When cleavage on the (0001) plane of GeTe (R3m) (polar rhombohedral structure, cut between atomic planes 2.24 Å apart, with Ge outermost on one side and Te on the other) is calculated with PBEsol on rescaled r²SCAN geometries (remark: not checked against measurements; may depend on the slab's thickness), the unrelaxed work of separation (both surfaces combined) is 0.767 J m⁻².
We ran r²SCAN+rVV10 on r²SCAN geometries on cleavage on the (110) plane of CeO2 (Fm-3m) (fluorite-type structure, cut between atomic planes 1.92 Å apart, with Ce and O outermost on both sides) (remark: not checked against measurements) and found that its unrelaxed work of separation (both surfaces combined) is 3.41 J m⁻² and its ideal cleavage strength (rigid separation, estimated at the opening where the r2SCAN stress peaks) is 21.8 GPa.
When cleavage on the (110) plane of TaN (Fm-3m) (cut between atomic planes 1.55 Å apart, with Ta and N outermost on both sides) is calculated with r²SCAN+rVV10 on r²SCAN geometries (remark: not checked against measurements; in r2SCAN the structure is unstable, or nearly so, even before it's strained; r2SCAN probably overstates the clean faces' magnetism; the slab has begun to turn into another phase), the unrelaxed work of separation (both surfaces combined) is 5.66 J m⁻².
We ran PBEsol on rescaled r²SCAN geometries on brittle cleavage parallel to the (101) crystallographic plane of TiO2 (titanium oxide) (I41/amd) (anatase, split between layers spaced 1.18 Å apart, with O as the outermost layer on each side) (remark: not checked against measurements) and found that its unrelaxed work of separation (both surfaces combined) is 2.59 J m⁻² and its ideal cleavage strength (rigid separation, estimated at the opening where the r2SCAN stress peaks) is 24.0 GPa.